Calculated properties

| formula | system | theory | remark | initial-state Zr 3d core-level binding energy shift relative to the pristine crystal for an atom 2.0 Å from the defect center [eV] | initial-state Zr 3d core-level binding energy shift relative to the pristine crystal for an atom 2.1 Å from the defect center [eV] | initial-state Zr 3d core-level binding energy shift relative to the pristine crystal for an atom 2.6 Å from the defect center [eV] | initial-state Zr 3d core-level binding energy shift relative to the pristine crystal for an atom 3.7 Å from the defect center [eV] | initial-state Zr 3d core-level binding energy shift relative to the pristine crystal for an atom 4.1 Å from the defect center [eV] | initial-state Zr 3d core-level binding energy shift relative to the pristine crystal for an atom 4.8 Å from the defect center [eV] |
|---|---|---|---|---|---|---|---|---|---|
| monoclinic ZrO2 | H_i–Cl_O, charge state 0, at the O site coordinated by 3 Zr at 2.05–2.16 Å | r2SCAN | such values missed their lab check, which had only other elements | -0.27 | 0.33 | 0.16 | 0.07 | 0.16 | 0.18 |